{"compound": "Sc-Au-Cu compound Sc3Au2Cu", "space_group": "P-3m1, No. 164", "system": "hafnium substitutional on scandium (Hf_Sc) (next to 4 Au and 4 Cu), 5.56% Hf substitution", "method": "TM", "electronic density of states near the Fermi level (within about 0.4 eV) [states/eV per atom]": 0.810}
{"compound": "TiNbCAs", "space_group": "P-3m1, No. 164", "method": "optB88-vdW", "electronic density of states near the Fermi level (within about 0.4 eV) [states/eV per atom]": 0.302}
{"compound": "ordered AgZnIn0.5Ga0.5S3", "space_group": "P1, No. 1", "method": "HSEsol", "calculated bandgap energy [eV]": 1.6}
{"compound": "ordered CdAl1.5In0.5O4", "space_group": "R-3m, No. 166", "method": "PBEsol+D3", "remark": "doubtful: it includes the strain energy of another functional's geometry", "mixing enthalpy with respect to Fd-3m CdIn2O4 and Fd-3m CdAl2O4 [meV/atom]": 16.42}
{"compound": "strontium ruthenium lead oxide (SrRuPb2O6)", "space_group": "P2_1/c, No. 14", "system": "(001)-oriented surface, 12.4-Å-thick slab", "method": "DFT-HSE06", "net spin moment [Bohr magnetons per atom]": 0.1}
{"compound": "strontium lead tin oxide (SrPbSn2O6)", "space_group": "Imm2, No. 44", "system": "neutral tin vacancy defect (Vac_Sn), 30-atom supercell, elemental reference states", "method": "DFT-PBEsol", "E_f [eV]": 6.5}
{"compound": "B5P2AsSb2", "space_group": "C2, No. 5", "method": "DFT-PBEsol", "remark": "without LO-TO splitting", "highest Γ-point phonon frequency [1/cm]": 745}
{"compound": "Ca-Sc-Pd compound CaSc4Pd5", "system": "slab cut parallel to the (110) plane, ~9 Å thick, indexed on the ordered crystal's axes, outermost Ca replaced by Ba", "method": "DFT-r2SCAN", "electronic density of states near the Fermi level (within about 0.2 eV) [states/eV per atom]": 0.620}
{"compound": "sodium magnesium aluminum sulfide (NaMg2AlS4)", "space_group": "I-42m, No. 121", "method": "DFT-HSE06", "average volume per atom [Å^3/atom]": 23}
{"compound": "zirconium tantalum tin selenide (ZrTaSn2Se8)", "space_group": "P2/m, No. 10", "system": "neutral tin vacancy defect (Vac_Sn), 36-atom supercell, elemental reference states", "method": "HSE06+D3(BJ)", "remark": "doubtful: it includes the strain energy of another functional's geometry", "E_f [eV]": 3.3}
{"compound": "Cd3SSeTe", "space_group": "P63mc", "method": "DFT-HSE06", "formation enthalpy [eV per atom]": -0.7}
{"compound": "chalcopyrite CGSe", "space_group": "I-42d, No. 122", "method": "DFT-r2SCAN", "arithmetic mean of the Voigt and Reuss shear moduli [GPa]": 32.39, "Young's modulus (Voigt–Reuss–Hill average) [GPa]": 84.24, "c11 [GPa]": 97.49, "c12 [GPa]": 56.19, "c13 [GPa]": 56.94, "c33 [GPa]": 98.03}
{"compound": "Al4Si", "space_group": "I4/m", "system": "(101) surface, 13.5 Å film", "method": "DFT-HSE06", "WF [eV]": 4.2}
{"compound": "cubic tricopper nitride", "system": "sulfur substitutional on nitrogen (S_N), 1 out of 8", "method": "DFT (LDA)", "calculated occupied-unoccupied gap [eV]": 0.000}
{"compound": "Y-Ni-Zn-Al compound Y3NiZn2Al3", "space_group": "P-62m, No. 189", "system": "neutral helium interstitial (He_i), 27-atom supercell, elemental reference states", "method": "DFT-PBEsol", "E_f [eV]": 2.0}
{"compound": "alpha-cristobalite aluminium orthophosphate", "system": "lead substitutional on aluminum (Pb_Al), 1 out of 4", "method": "DFT (LDA)", "remark": "doubtful: it includes the strain energy of another functional's geometry", "substitution energy E_sub [eV]": 6.9}
{"compound": "ordered PbS0.25Se0.25Te0.5", "space_group": "P2/m, No. 10", "system": "neutral lead vacancy defect (Vac_Pb) (next to 1 S, 2 Se and 3 Te), 32-atom supercell, elemental reference states", "method": "PET-MAD-S 1.6 (machine-learned potential)", "E_f [eV]": 1.4}
{"compound": "tungsten nickel phosphide (W2NiP3)", "space_group": "C2/m, No. 12", "system": "(100)-oriented surface, 6.1-Å-thick slab", "method": "DFT-HSE06", "electronic density of states near the Fermi level (within about 0.2 eV) [states/eV per atom]": 0.493}
{"compound": "MoCoPt14", "space_group": "P4/mmm", "system": "neutral Co-on-Pt antisite (site 1 of 5), 32-atom cell", "method": "PBEsol+DMFT", "maximum PM-phase persistent d-shell moment [μB]": 1.870, "maximum instantaneous local moment of a d shell [μB]": 2.033}
{"compound": "La-Ir-Pt-Sn compound La2Ir3PtSn4", "space_group": "P-4m2, No. 115", "system": "neutral native platinum interstitial (Pt_i), 30-atom simulation cell", "method": "DFT-r2SCAN", "maximum host-atom displacement [Å]": 0.465}
{"compound": "Co-Pt-Cu compound CoPt3Cu2", "space_group": "Pmm2, No. 25", "system": "(110)-oriented surface, 6.5-Å-thick slab", "method": "DFT-r2SCAN", "WF [eV]": 5.2}
{"compound": "Pt2NiCuAl6", "space_group": "Cm", "system": "(010) surface, 4.1 Å film", "method": "DFT-r2SCAN", "surface energy σ [J/m^2]": 1.6}
{"compound": "huanzalaite (magnesium wolframate)", "system": "(001)-oriented surface, 9.9-Å-thick slab", "method": "LAK", "valence band maximum below the vacuum level [eV]": 7.6}
{"compound": "molybdenum ruthenium nitride (Mo7RuN8)", "space_group": "P3m1, No. 156", "system": "fluorine substitutional on nitrogen (F_N) (site 4 of 4), 1 out of 16", "method": "r2SCAN+D3(BJ)-ATM", "substitution energy E_sub [eV]": 0.4}
{"compound": "Ti-Cu compound TiCu5", "space_group": "F-43m, No. 216", "system": "neutral titanium vacancy defect (Vac_Ti), 24-atom supercell, Cu-rich conditions", "method": "DFT (LDA)", "remark": "doubtful: it includes the strain energy of another functional's geometry", "E_f [eV]": 2.6}
{"compound": "Ca5PdAg4", "space_group": "P4/mmm", "system": "(110) surface, 10.2 Å film", "method": "DFT-HSE06", "calculated bandgap energy [eV]": 0.0}
{"compound": "La3IrPd2Sn3", "space_group": "P-62m", "method": "DFT-PBEsol", "electronic density of states near the Fermi level (within about 0.2 eV) [states/eV per atom]": 0.432, "arithmetic mean of the Voigt and Reuss shear moduli [GPa]": 47.02, "Young's modulus (Voigt–Reuss–Hill average) [GPa]": 122.1, "c11 [GPa]": 153.6, "c12 [GPa]": 59.92, "c13 [GPa]": 80.21}
{"compound": "Hf-Ti-Mo-Ni compound HfTiMoNi", "space_group": "P4mm, No. 99", "system": "(110)-oriented surface, 6.7-Å-thick slab", "method": "vdW-DF-C09", "calculated bandgap energy [eV]": 0.0}
{"compound": "SrCoSeO6", "space_group": "P312", "system": "neutral Li interstitial, 27-atom cell", "method": "r2SCAN+rVV10", "electronic density of states near the Fermi level (within about 0.4 eV) [states/eV per atom]": 0.180, "spin polarization ratio near the Fermi energy [%]": -94.61, "net spin magnetisation per cell [μB]": 2, "largest local magnetic moment (spin contribution) [μB]": 0.485}
{"compound": "Sc6SiS5", "space_group": "C2/m, No. 12", "system": "indium substitutional on silicon (In_Si), 1 out of 4", "method": "MACE-MPA-0 (machine-learned potential)", "substitution energy E_sub [eV]": 1.7}
{"compound": "LiCe2O3H (100)", "space_group": "Immm, No. 71", "system": "6.9-Å-thick slab", "method": "BEEF-vdW", "remark": "doubtful: it includes the strain energy of another functional's geometry", "surface energy σ [J/m^2]": 1.0}
{"compound": "molybdenum indium oxide (MoInO4)", "space_group": "Cmmm, No. 65", "method": "GAM", "remark": "doubtful", "effective mass of electrons [m0]": 1.65}